Computed values

We ran transition-state theory on rev-vdW-DF2//r2SCAN+rVV10 on the reaction [C5H7O2]* + Ru(tmm)(CO)3 → [C5H7O2]Ru(tmm)(CO)2* + CO (Ru(tmm)(CO)3 = tricarbonyl(trimethylenemethane)ruthenium) at a full inhibitor layer of acetylacetone (enol) (bound by Hacac + OH* → C5H7O2* + H2O; 3.3 per nm²), less one molecule per cell, on amorphous HfO2 with 6.7 OH per 100 Å² of surface (1.19 nm² cell, gas at 10 Pa) (remark: not checked against measurements; an unconfirmed saddle; one patch of a glass that a learned potential made; with estimated vibrations) and found that its activation energy for reaction out of the adsorbed state from the Arrhenius equation at 250 °C is 2.28 eV, its log10(k/s⁻¹) from the adsorbed state at 250 °C is -8.8, its log10(k_−1/s⁻¹) for the reverse step at 250 °C is 4.9 and its log10 of the reactive sticking coefficient at 250 °C is -23.4.
When the reaction [C6H5O3P]H* + MoCl5 → [C6H5O3P]MoCl4* + HCl at a full inhibitor layer of phenylphosphonic acid (bound by PhPO3H2 + OH* → PC6H6O3* + H2O; 3.4 per nm²), less one molecule per cell, on amorphous SiO2 with 4.1 OH per 100 Å² of surface (1.45 nm² cell, gas at 10 Pa) is calculated with transition-state theory on HSE06-D3(BJ)//r2SCAN+rVV10 (remark: not checked against measurements; from a constrained structure, not a true saddle; one patch of a glass that a learned potential made; the products lie above the transition state; the slab has a lower form; with estimated vibrations), the activation energy for reaction out of the adsorbed state from the Arrhenius equation at 400 °C is 1.69 eV, the log10(k/s⁻¹) from the adsorbed state at 400 °C is 0.5 and the log10 of the reactive sticking coefficient at 400 °C is -4.5.